{"compound": "oxygen vacancy near the interface of germanium (001) with SiO2", "system": "0.5 Å into the amorphous SiO2 from interface 1, total charge 0, reaction: Si-Ge + H2 → Si-H + H-Ge", "method": "HISS + transition-state theory with a kT/h prefactor", "remark": "one path at one site in one model; an end point may not be fully relaxed; may include a change elsewhere in the stack; more than one step, with one saddle converged; not checked against measurements", "log10 k_r (s⁻¹, ZPE-corrected, T = 125 °C)": -10.6, "log10 k_r (s⁻¹, ZPE-corrected, T = 400 °C)": -0.8}
{"compound": "SiO2/Si(001) interface", "system": "Si dangling bond (backed by three Si, a centre of the Pb family) near the interface, 0.9 Å into the Si from interface 1, total charge 0, reaction: Si• + H2 → Si-H + H", "method": "HSE06 + transition-state theory with a kT/h prefactor", "remark": "one path at one site in one model; the released atom ends up bonded, not free; the products have a lower arrangement; this method missed its lab check", "log10 k_r (s⁻¹, ZPE-corrected, T = 125 °C)": 10.0, "log10 k_r (s⁻¹, ZPE-corrected, T = 400 °C)": 11.4}